Within r²SCAN, intrinsic part, bands filled at 300 K, PbTe3 (P4/mmm) is found to have a spin Hall conductivity in r2SCAN with the spin along its own flow of 3 ħ/e S/cm and a spin Hall conductivity in r2SCAN of -97 ħ/e S/cm. NbSi (Cmcm) was studied in r²SCAN, intrinsic part, bands filled at 300 K, where its spin Hall conductivity in r2SCAN with the spin along its own flow equals 41 ħ/e S/cm and its spin Hall conductivity in r2SCAN equals -123 ħ/e S/cm. Within r²SCAN, intrinsic part, bands filled at 300 K, C3ScTa2 (Immm) is found to have a spin Hall conductivity in r2SCAN with the spin along its own flow of 60 ħ/e S/cm and a spin Hall conductivity in r2SCAN of -209 ħ/e S/cm. Within r²SCAN, intrinsic part, bands filled at 300 K, CuHf4Si4 (C2/m) is found to have a spin Hall conductivity in r2SCAN with the spin along its own flow of 49 ħ/e S/cm and a spin Hall conductivity in r2SCAN of -455 ħ/e S/cm. OTi2Zr (Cmmm) was studied in r²SCAN, intrinsic part, bands filled at 300 K, where its spin Hall conductivity in r2SCAN with the spin along its own flow equals 93 ħ/e S/cm and its spin Hall conductivity in r2SCAN equals -129 ħ/e S/cm. NaPd2Tl3 (Cmcm) was studied in r²SCAN, intrinsic part, bands filled at 300 K, where its spin Hall conductivity in r2SCAN with the spin along its own flow equals 214 ħ/e S/cm and its spin Hall conductivity in r2SCAN equals 476 ħ/e S/cm. Within r²SCAN, intrinsic part, bands filled at 300 K, Al3Pd4Zn (R-3m) is found to have a spin Hall conductivity in r2SCAN with the spin along its own flow of 25 ħ/e S/cm and a spin Hall conductivity in r2SCAN of 6 ħ/e S/cm. pyrite-type PtSb2 (Pa-3) was studied in r²SCAN, intrinsic part, bands filled at 300 K, where its spin Hall conductivity in r2SCAN with the spin along its own flow equals 3 ħ/e S/cm and its spin Hall conductivity in r2SCAN equals -1 ħ/e S/cm. Within r²SCAN, intrinsic part, bands filled at 300 K, Cu6ZnAl3 (P21/m) (remark: two meshes differ by 55) is found to have a spin Hall conductivity in r2SCAN with the spin along its own flow of 29 ħ/e S/cm. Within r²SCAN, intrinsic part, bands filled at 300 K, cubic perovskite BaNbO3 is found to have a spin Hall conductivity in r2SCAN with the spin along its own flow of 0 ħ/e S/cm and a spin Hall conductivity in r2SCAN of -26 ħ/e S/cm. Within r²SCAN, intrinsic part, bands filled at 300 K, HfSiAs (P4/nmm) is found to have a spin Hall conductivity in r2SCAN with the spin along its own flow of 28 ħ/e S/cm and a spin Hall conductivity in r2SCAN of -240 ħ/e S/cm. BV2 (I4/mcm) was studied in r²SCAN, intrinsic part, bands filled at 300 K (remark: two meshes differ by 31), where its spin Hall conductivity in r2SCAN with the spin along its own flow equals 37 ħ/e S/cm. Hf3AlN (Cmcm) was studied in r²SCAN, intrinsic part, bands filled at 300 K, where its spin Hall conductivity in r2SCAN with the spin along its own flow equals 165 ħ/e S/cm and its spin Hall conductivity in r2SCAN equals -410 ħ/e S/cm. orthorhombic NbO3Sr was studied in r²SCAN, intrinsic part, bands filled at 300 K, where its spin Hall conductivity in r2SCAN with the spin along its own flow equals 16 ħ/e S/cm and its spin Hall conductivity in r2SCAN equals -20 ħ/e S/cm. Within r²SCAN, intrinsic part, bands filled at 300 K, TaNb4C5 (Immm) (remark: two meshes differ by 27) is found to have a spin Hall conductivity in r2SCAN with the spin along its own flow of 54 ħ/e S/cm. PdPt4 (Immm) was studied in r²SCAN, intrinsic part, bands filled at 300 K (remark: without its moments), where its spin Hall conductivity in r2SCAN with the spin along its own flow equals 668 ħ/e S/cm and its spin Hall conductivity in r2SCAN equals 1856 ħ/e S/cm.